{"formula": "NiSi", "case": "(001) film, thickness ≈ 8 Å, Pt substituted for the outermost Ni", "xc": "DFT-PBEsol", "work function [eV]": 4.75}